| crystal | system | theory | remark | barrier height ΔE‡ referenced to the adsorbed reactant state [eV] | transition-state energy relative to the separated reactants [eV] | reverse activation energy relative to the adsorbed products [eV] | overall energy barrier including desorption (largest rise from any state to a subsequent one) [eV] |
|---|---|---|---|---|---|---|---|
| (101) surface of α-cristobalite SiO<sub>2</sub> with 4.9 Q³ silanols per nm² | reaction Al-O-H* + Sn(NMe2)4 → Al-O-Sn(NMe2)3* + HNMe2 (next cycle's ligand exchange; following O-H* + AlMe3 → O-AlMe2* + CH4 and then O-AlMe2* + H2O → O-AlMe(OH)* + CH4 and then O-AlMe(OH)* + H2O → O-Al(OH)2* + CH4; the grafted Al is bonded to one O and one OH of the surface), cell area 1.63 nm² | HSE06-D3(BJ)//r2SCAN+rVV10 | r2SCAN+rVV10 missed its lab check on barriers; a barrierless path may exist; a lower path may exist; the starting surface has a lower form | 0.27 | -1.36 | 0.61 | 0.69 |